DFT results

Within LDA (VWN), 1T-NbTe2 (under 0.5 GPa pressure) is found to have a mean density of states in a window of roughly ±0.2 eV centred on EF of 0.684 states/eV per atom and an average Fermi velocity of 4.284 10⁵ m/s.